Simulation summary

According to r2SCAN+SOC, TlAgTeF6 (space group P3, trigonal) has a r2SCAN+SOC band gap of 3.53 eV.